DFT results

formula & symmetry & system & method & remark & result \\
\hline
bare (100)-oriented silicon surface with asymmetric dimers in a primitive (2×2) pattern & - & Si atom (in C4H13N2Si; bonded to H and 2 N, and to Si of the surface) of reacted SiH(NMe2)3 (split into C4H13N2Si (on Si) and C2H6N (on Si)), adsorbate coverage of 0.85 per nm² & HSE06 ΔSCF on r²SCAN+rVV10 geometries & not checked against measurements; other products may be lower & core-level Si 2p3/2 binding-energy shift (relative to Si bonded to H and 3 N in gaseous SiH(NMe2)3) 0.08 eV \\
W$_{5}$Si$_{3}$ & I4/mcm, #140 & Vac$_{\mathrm{Si}}$ center, Si(8h) & PBEsol + dilute-defect thermodynamics & not checked against measurements & effective defect formation energy in the stoichiometric compound at low temperature 1.70 eV \\
ferroelectric orthorhombic HfO$_{2}$ & - & Al$_{\mathrm{Hf}}$–H$_{\mathrm{i}}$ complex, charge -2, C1 symmetry, local vibrational mode: the highest of 3 & RPBE at r²SCAN's lattice & - & vibrational wavenumber in the harmonic approximation using a cell with 96 sites and a single k point 1547 cm-1 \\
zinc-blende-type AlN alloyed with Sc at a cation fraction of 50% & - & fully relaxed Al$_{24}$Sc$_{24}$N$_{48}$ supercell, one special quasi-random structure & HSE06 on r²SCAN+rVV10 geometries & not checked against measurements & VBM relative to wurtzite, aligned at the anions -0.63 eV; ΔE$_{c}$ relative to wurtzite (anion-aligned) -0.33 eV \\
electron-impact fragmentation of PHF$_{2}$ gas into the cation PF$_{2}$⁺ and the atomic anion H⁻ & - & - & B2GP-PLYP-D3(BJ)//ωB97X-D3(BJ) & not checked against measurements & thermochemical threshold E$_{th}$(0 K) 11.42 eV \\
elementary step cyclo[CCHCH(O)CHCH]* + O* -> cyclo[CCCH(O)CHCH]* + OH* on the Mo(321) surface & - & - & optB88-vdW//rev-vdW-DF2 & the same calculation in rev-vdW-DF2 missed its lab check & activation barrier with respect to the separately adsorbed reactants 1.61 eV \\
amorphous oxide with a metal composition of In:Ga:Zn = 1:1:2 & - & Ga atom (bonded to 4 O at 1.82 to 1.91 Å) (the higher in coupling of 2 such), quenched, defect-free, sample ID 1 & HSE06 on r²SCAN geometries & such values missed their lab check; a learned potential made the glass & ⁷¹Ga quadrupole coupling C_Q (eQV_zz/h) 22.9 MHz \\
SiO$_{2}$(101) (α-cristobalite, single SiOH: 4.9 nm⁻²) & - & O atom (in H3O3Si; bonded to 2 O) of the adsorbed product of the step O-SiH3* + O3 → O-SiH2(OOOH)* (earlier: SiH3(NiPr2) binds at O-H and loses NiPr2 as HNiPr2), adsorbate coverage of 0.61 per nm² & r²SCAN+rVV10 & the product may have lower forms & lower end of the O–O bond-length range 1.42 Å; upper end of the O–O bond-length range 1.47 Å; height along the surface normal, measured from the adsorbate-free slab's topmost heavy atom 2.4 Å \\
amorphous InGaZnO$_{4}$ cooled from the melt at 3 K/ps & - & O atom (bonded to 1 Ga and 3 Zn; 3.05 Å from the defect) at an O vacancy (charge 0; the missing O was bonded to 1 Ga and 2 Zn; nearest metals Ga at 1.4 Å, Zn at 1.8 Å, Zn at 1.9 Å, Ga at 2.9 Å and Ga at 3.0 Å) & HSE06 on r²SCAN geometries & such values missed their lab check; a learned potential made the glass & C_Q (e²qQ/h) of ¹⁷O 2.07 MHz \\
amorphous indium gallium oxide (1:5 In:Ga) with one O replaced by N & - & O site originally coordinated by three Ga atoms at 1.84, 1.90 and 1.98 Å & HSE06 (relaxed in HSE06) & a learned potential made the glass; not checked against measurements, and a related check on crystals missed; one site in one model; includes a lasting rearrangement of the glass & effective U parameter (correlation energy) -0.33 eV \\
gas-phase dissociative ionization e⁻ + Mo(EtCp)(CO)(NO) → Mo(CO)(NO)⁺ + EtCp + 2 e⁻ & - & - & r²SCAN-D4//ωB97X-D3(BJ) & not checked against measurements; the double hybrid and the other functionals disagree & thermochemical threshold E$_{th}$(0 K) 11.62 eV \\
rutile TiO$_{2}$ & - & epitaxial (111) film, 25% of the misfit to WO$_{2}$ accommodated elastically, space group C2/c, undistorted rutile axes with a ≤ b & GGA-PBEsol & the same calculation in r2SCAN+rVV10 missed its lab check; r2SCAN+rVV10 missed a lab check of how strain shifts anatase's soft mode; undoped rutile TiO2 comes out much too soft & wavenumber of the soft transverse optical phonon polarised along a 96 cm-1; b-axis soft-mode frequency 96 cm-1; frequency of the soft mode polarized along c 72 cm-1; proportion of the ionic dielectric response along a arising from the soft phonon 0.21; soft-mode dielectric strength normalised to the sum over all polar phonons (E ∥ b) 0.21; soft-mode share of the c-axis lattice permittivity 0.45 \\